- GeSi7 (space group Cm): evGW0@r2SCAN theoretical band gap 1.16 eV